Computed values

[SCAN+rVV10] Ba2CuInO3S in P4/nmm, +4.5% shear strain between [110] and [001]: shearing stress = 2.064 GPa